Calculated properties

[r2SCAN meta-GGA] a-InGaZnO (In:Ga:Zn = 1:3:6), Ga atom (neighbours O at 1.86, 1.93 and 1.94 Å; nearest metal Zn at 2.84 Å; 1.7 Å from the defect) with the most spin in its sphere at an O vacancy (charge +1; the missing O was bonded to 1 Ga and 3 Zn; nearest metals Ga at 1.7 Å, Zn at 2.1 Å, Zn at 2.4 Å, Zn at 2.7 Å and Zn at 3.3 Å) (remark: not checked against measurements; a learned potential made the glass; this method's Ga and In couplings were 30 to 70% too small in two measured radicals; the isotropic part lacks core polarization; this form is never the stable one in HSE06): ⁶⁹Ga isotropic hyperfine coupling constant = 2775 MHz, gallium-69 principal hyperfine value of least magnitude = 2717 MHz, intermediate-magnitude principal value of the ⁶⁹Ga hyperfine tensor = 2720 MHz, largest-magnitude ⁶⁹Ga A-tensor principal component = 2887 MHz
[HSE06 on r²SCAN geometries] amorphous Ga₂O₃ (a-Ga₂O₃), Ga atom (neighbours O at 1.84, 1.87, 1.87 and 1.89 Å; nearest metal Ga at 3.09 Å; 4.93 Å from the defect) at an O vacancy holding one H (charge 0; as H on metal; the missing O was bonded to 3 Ga; nearest metals Ga at 1.9 Å, Ga at 2.0 Å, Ga at 3.0 Å, Ga at 3.0 Å and Ga at 3.0 Å) (remark: not checked against measurements; a learned potential made the glass; this method's Ga and In couplings were 30 to 70% too small in two measured radicals; the isotropic part lacks core polarization; this form is never the stable one in HSE06): ⁶⁹Ga isotropic hyperfine coupling constant = 154 MHz, gallium-69 principal hyperfine value of least magnitude = 150 MHz, intermediate-magnitude principal value of the ⁶⁹Ga hyperfine tensor = 150 MHz, largest-magnitude ⁶⁹Ga A-tensor principal component = 162 MHz
[r2SCAN meta-GGA] a-Ga-Zn-O (cation ratio Ga:Zn = 5:1), Ga atom (neighbours O at 1.78, 1.84, 1.90 and 1.91 Å; nearest metal Ga at 2.92 Å; 4.43 Å from the defect) at an O vacancy (charge +1; the missing O was bonded to 3 Ga; nearest metals Ga at 1.5 Å, Ga at 1.9 Å, Ga at 2.2 Å, Ga at 3.2 Å and Ga at 3.6 Å) (remark: not checked against measurements; a learned potential made the glass; this method's Ga and In couplings were 30 to 70% too small in two measured radicals; the isotropic part lacks core polarization; this form is never the stable one in HSE06): ⁶⁹Ga isotropic hyperfine coupling constant = 22.1 MHz, gallium-69 principal hyperfine value of least magnitude = 20.0 MHz, intermediate-magnitude principal value of the ⁶⁹Ga hyperfine tensor = 20.7 MHz, largest-magnitude ⁶⁹Ga A-tensor principal component = 25.6 MHz
[HSE06 on r²SCAN geometries] amorphous InGaZnO₄ (a-InGaZnO₄), Ga atom (neighbours O at 1.82, 1.88 and 1.88 Å; nearest metal Zn at 2.84 Å; 1.64 Å from the defect) with the most spin in its sphere at an O vacancy (charge +1; the missing O was bonded to 1 Ga and 3 Zn; nearest metals Ga at 1.6 Å, Zn at 2.0 Å, Zn at 2.7 Å, Zn at 2.8 Å and Ga at 3.6 Å) (remark: not checked against measurements; a learned potential made the glass; this method's Ga and In couplings were 30 to 70% too small in two measured radicals; the isotropic part lacks core polarization; this form is never the stable one in HSE06): ⁶⁹Ga isotropic hyperfine coupling constant = 2005 MHz, gallium-69 principal hyperfine value of least magnitude = 1920 MHz, intermediate-magnitude principal value of the ⁶⁹Ga hyperfine tensor = 1922 MHz, largest-magnitude ⁶⁹Ga A-tensor principal component = 2172 MHz